Calculated properties

[r2SCAN] tetragonal Mn3Cr4 in I4/mmm: net moment = 0.00 μB per atom
[r2SCAN] tetragonal SnAg5Mg4 in P4/mmm: states at the Fermi level per eV per atom of its element (Ag 4d) = 0.027, states at the Fermi level per eV per atom of its element (Sn 5s) = 0.080, states at the Fermi level per eV per atom of its element (Sn 5p) = 0.47
[r2SCAN] tetragonal AlZrRu2 in P4/mmm: quadrupole coupling size (Zr) = 10.5 MHz, highest NQR line (Zr) = 3.16 MHz, field gradient Vzz (Al) = 1.03 ×10²¹ V/m², field gradient's asymmetry (Al) = 0.00, quadrupole coupling size (Al) = 3.66 MHz, highest NQR line (Al) = 1.10 MHz
[r2SCAN] orthorhombic Zr3CBi in Cmcm: wavelength (dip in reflectance) = 400 nm, reflectance (dip in reflectance) = 39 %